Computed values

When the symmetric tilt boundary on the (22-41) plane of hcp titanium, rotation axis [1-100] is calculated with PBEsol + Landauer transport (remark: the same calculation in r2SCAN missed its lab check; its magnetic state is unsure), the spin-up specific resistance is 1.81 fΩ m² and the specific resistance of the spin-down channel is 1.81 fΩ m².
When Co at the (10-11)[1-210] symmetric tilt boundary in hexagonal close-packed Ru (substituting for Ru, 2.53 solute atoms per nm²) is calculated with LDA + Landauer transport (remark: the same calculation in r2SCAN missed its lab check on pure metals' clean boundaries; what a magnetic solute adds depends strongly on the functional; the functionals differ on the solute's moment; may not be converged; its magnetic state is unsure), the spin-up specific resistance is 0.633 fΩ m² and the specific resistance of the spin-down channel is 0.633 fΩ m².
We ran PBEsol + Landauer transport on the Σ13 (320) twin boundary in B20 CoSi (remark: the same calculation in r2SCAN missed its lab check on pure metals' clean boundaries; sensitive to the cell, as the crystal has few channels; its magnetic state is unsure) and found that its spin-up specific resistance is 94.1 fΩ m² and its specific resistance of the spin-down channel is 94.1 fΩ m².
We ran r2SCAN + Landauer transport on Co solute at the Rh Σ5(310)[001] STGB (fcc) (substituting for Rh, 4.38 solute atoms per nm²) (remark: this method missed its lab check on pure metals' clean boundaries; the solute changed the boundary's structure; the functionals differ widely on the added resistance; what a magnetic solute adds depends strongly on the functional; may not be converged) and found that its spin-up specific resistance is 1.12 fΩ m² and its specific resistance of the spin-down channel is 1.09 fΩ m².
When the C11b MoSi2(110)/C11b MoSi2(110) interface containing 2.8 × 10¹⁴ F atoms/cm² (listed from the bottom up, close-packed rows parallel) is calculated with PBEsol + Landauer transport (remark: the same calculation in r2SCAN missed its lab check on sharp joins of pure metals; an idealized interface; sensitive to the cell, as the crystal has few channels), the spin-up specific resistance is 41.6 fΩ m² and the specific resistance of the spin-down channel is 87.8 fΩ m².
We ran PBEsol + Landauer transport on Co_Ru substitution at the Σ3 (111)[1-10] STGB in CsCl-type RuAl (1.62 solute atoms per nm²) (remark: the same calculation in r2SCAN missed its lab check on pure metals' clean boundaries; the functionals differ widely on the added resistance; what a magnetic solute adds depends strongly on the functional; the functionals differ on the solute's moment; may not be converged; its magnetic state is unsure) and found that its spin-up specific resistance is 2.66 fΩ m² and its specific resistance of the spin-down channel is 2.66 fΩ m².
We ran r2SCAN + Landauer transport on O at 8 atoms per nm² sandwiched by Os2Al3-type Ru2Al3(110) on either side (listed from the bottom up, close-packed rows parallel) (remark: this method missed its lab check on sharp joins of pure metals; an idealized interface; it has moments that may be an artifact; a lower structure may exist) and found that its spin-up specific resistance is 14.1 fΩ m² and its specific resistance of the spin-down channel is 12.9 fΩ m².
When Mn at the Σ9 (221)[1-10] symmetric tilt grain boundary in fcc Cu (substituting for Cu, 2.61 solute atoms per nm²) is calculated with LDA + Landauer transport (remark: the same calculation in r2SCAN missed its lab check on pure metals' clean boundaries; the functionals differ widely on the added resistance; what a magnetic solute adds depends strongly on the functional; may not be converged), the spin-up specific resistance is 0.512 fΩ m² and the specific resistance of the spin-down channel is 0.816 fΩ m².
When the Σ17 (410)[001] symmetric tilt grain boundary in rock-salt ZrN is calculated with LDA + Landauer transport (remark: the same calculation in r2SCAN missed its lab check on pure metals' clean boundaries; its magnetic state is unsure), the spin-up specific resistance is 2.39 fΩ m² and the specific resistance of the spin-down channel is 2.39 fΩ m².
When Mn at the Σ3 (112)[1-10] CTB in BCC Mo (substituting for Mo, 2.74 solute atoms per nm²) is calculated with PBEsol + Landauer transport (remark: the same calculation in r2SCAN missed its lab check on pure metals' clean boundaries; the functionals differ widely on the added resistance; what a magnetic solute adds depends strongly on the functional; the functionals differ on the solute's moment; may not be converged), the spin-up specific resistance is 1.52 fΩ m² and the specific resistance of the spin-down channel is 1.34 fΩ m².
When fcc Ir(111) leads across roughly 10 Å of liquid-quenched Ti2ON (the lowest in energy of 3 small samples, listed from the bottom up, close-packed rows parallel, the two leads aligned) is calculated with LDA + Landauer transport (remark: the same calculation in r2SCAN missed its lab check on sharp joins of pure metals; a learned potential made the glass; its magnetic state is unsure), the spin-up specific resistance is 10.0 fΩ m² and the specific resistance of the spin-down channel is 10.0 fΩ m².
When the MnP-type NiSi (110) twin boundary with Co in place of Si (2.94 solute atoms per nm²) is calculated with LDA + Landauer transport (remark: the same calculation in r2SCAN missed its lab check on pure metals' clean boundaries; what a magnetic solute adds depends strongly on the functional; may not be converged), the spin-up specific resistance is 3.06 fΩ m² and the specific resistance of the spin-down channel is 3.27 fΩ m².
When Co substituting for Al at the (101)[010] symmetric tilt grain boundary in θ-CuAl2 (4.34 solute atoms per nm²) is calculated with LDA + Landauer transport (remark: the same calculation in r2SCAN missed its lab check on pure metals' clean boundaries; a lower structure of the clean boundary exists; what a magnetic solute adds depends strongly on the functional; the functionals differ on the solute's moment; may not be converged; its magnetic state is unsure), the spin-up specific resistance is 1.75 fΩ m² and the specific resistance of the spin-down channel is 1.75 fΩ m².
When the B20 CoSi(001) / 7 atomic planes of N-terminated rock-salt TaN(111) / B20 CoSi(001) junction (listed from the bottom up, matched at 5:12:5 surface cells, strained by up to 2.7%, each crystal's close-packed rows turned from the last one's by 7° then 7°) is calculated with r2SCAN + Landauer transport (remark: this method missed its lab check on sharp joins of pure metals; an idealized interface; a layer is distorted or partly rebuilt; may not be converged; sensitive to the cell, as the crystal has few channels; a lower structure may exist), the spin-up specific resistance is 201 fΩ m² and the specific resistance of the spin-down channel is 548 fΩ m².
We ran r2SCAN + Landauer transport on the Σ5 (310)[001] symmetric tilt GB in CsCl-type NiAl with Mn on Ni sites (1.29 solute atoms per nm²) (remark: this method missed its lab check on pure metals' clean boundaries; what a magnetic solute adds depends strongly on the functional; may not be converged) and found that its spin-up specific resistance is 1.21 fΩ m² and its specific resistance of the spin-down channel is 1.88 fΩ m².
We ran r2SCAN + Landauer transport on the D022 Al3Ti(112) / 7.3 F atoms per nm² / D022 Al3Ti(112) junction (listed from the bottom up, close-packed rows parallel, the two leads twinned) (remark: this method missed its lab check on sharp joins of pure metals; an idealized interface; a lower structure may exist) and found that its spin-up specific resistance is 5.68 fΩ m² and its specific resistance of the spin-down channel is 5.78 fΩ m².